Calculated properties

| crystal | space group | system | method | median free path (heat carriers) [nm] | median speed (heat carriers) [km/s] | median lifetime (heat carriers) [ps] |
|---|---|---|---|---|---|---|
| monoclinic B2CdO5Sr | C2/c, No. 15 | at 600 K | r²SCAN | 12 | 2.5 | 4.3 |
| monoclinic O6RuY2 | P2_1/c, No. 14 | at 300 K | r²SCAN | 34 | 2.7 | 9.9 |
| marcasite P2Ru | - | at 300 K | r²SCAN | 82 | 4.2 | 17 |
| rhombohedral BiFeIn2O6 | R3, No. 146 | at 600 K | r2SCAN+U | 26 | 2.6 | 7.1 |